DFT results

Task: estimate the a collision-limit estimate on ωB97M-V//PBE0-D3(BJ) result for the gas-phase reaction Mg(triaz)2 → Mg(triaz) + triaz (triaz: 1,3-diisopropyltriazenido) (remark: not checked against measurements).
Answer: upper bound on log10(k∞/s⁻¹) at 200 °C -27.3, upper bound on log10(k∞/s⁻¹) at 300 °C -18.8 and upper bound on log10(k∞/s⁻¹) at 400 °C -12.8

Task: estimate the transition-state theory on HSE06-D3(BJ)//r²SCAN+rVV10 result for HfCl4 adsorbed on a full inhibitor layer of aniline (bound by aniline + OH* → C6H6N* + H2O; 2.3 per nm²) on hydroxylated m-ZrO2(-111) with 4.5 bridging OH/nm² (supercell area of 1.33 nm²) (remark: not checked against measurements; with estimated vibrations).
Answer: Arrhenius desorption activation energy of the intact molecule at 250 °C 1.82 eV, lg(k_des/s⁻¹), molecular desorption, T = 150 °C -4.4, lg(k_des/s⁻¹), molecular desorption, T = 250 °C -0.2 and lg(k_des/s⁻¹), molecular desorption, T = 350 °C 2.6

Q: What does DFT-PBEsol give for (Zn, Hf)-codoped w-GaN with Zn on 8.33% and Hf on 8.33% of cation sites (fully relaxed, single Ga40Zn4Hf4N48 SQS, single domain) (remark: not checked against measurements)?
A: The stiffness coefficient C11 is 312 GPa, the stiffness coefficient C12 is 131 GPa, the stiffness coefficient C13 is 104 GPa, the stiffness coefficient C33 is 318 GPa and the stiffness coefficient C44 is 80 GPa.

Q: What does transition-state theory on r²SCAN+rVV10 give for the reaction ZrCl4 → ZrCl3* + Cl* at a full inhibitor layer of (dimethylamino)trimethylsilane (bound by SiMe3(NMe2) → SiC5H14N* + ½ H2; 2.0 per nm²) on W(110) (clean surface) (1.48 nm² surface unit cell, gas-phase pressure of 10 Pa) (remark: not checked against measurements; a higher saddle may lie on the way; an unconfirmed saddle; the inhibitors move aside, over an unknown barrier; with estimated vibrations)?
A: The Arrhenius E_a of the reaction from the adsorbed state at 250 °C is 0.28 eV, the log10(A / s⁻¹) for the reaction from the adsorbed state at 250 °C is 13.1, the log10(k/s⁻¹) from the adsorbed state at 250 °C is 10.4, the log10 of the reverse rate constant in s⁻¹ at 250 °C is 5.8 and the log10 of the forward turnover frequency in s⁻¹ at 250 °C, neglecting the reverse reaction is 4.2.

Q: What does rev-vdW-DF2 give for the reaction Al(hfac)Cl2* → AlCl2* + hfac* on Al-terminated θ-CuAl2(001) (hfac: hexafluoroacetylacetonate) (remark: DFT didn't follow the whole path)?
A: The breaking Al-O bond distance at the TS is 3.38 angstrom, the TS imaginary mode frequency with a frozen slab (absolute value) is 36 cm-1, the transition-state net Bader charge of the adsorbate is -3.19 e and the zero-point vibrational energy correction to the forward reaction barrier is -0.04 eV.

Task: estimate the r²SCAN+rVV10 result for HfBr4 on an otherwise clean Ru(0001) surface (molecularly adsorbed at 0.99 per nm²).
Answer: distortion energy of the surface on adsorption 0.28 eV, adsorbate contribution to the deformation energy 3.41 eV, ΔE_int of the deformed adsorbate and slab -7.41 eV, ΔE_c,nl on adsorption (nonlocal dispersion term) -1.07 eV, change in vibrational zero-point energy (ZPE) due to adsorption 0.01 eV and maximum harmonic frequency of the adsorbate 235 cm-1

Q: What does r²SCAN+rVV10 give for atomic H adsorbed on β-Si3N4(0001) with 6.0 Si-H and 6.0 NH per nm² (θ = 0.67 nm⁻²)?
A: The distortion energy of the surface on adsorption is 0.00 eV, the ΔE_int of the deformed adsorbate and slab is -0.13 eV, the ΔE_c,nl on adsorption (nonlocal dispersion term) is -0.05 eV, the change in vibrational zero-point energy (ZPE) due to adsorption is 0.04 eV and the maximum harmonic frequency of the adsorbate is 252 cm-1.

Q: What does DFT-HSE06 give for boron on the carbon site in 3C-SiC (lowest formation energy configuration for each q) (remark: the spin is unsure; it may have changed its form; not checked against measurements)?
A: The defect level E(+1/0) − E_v in the most stable orientation, uniaxially stressed along [110] to -1% strain is 0.072 eV.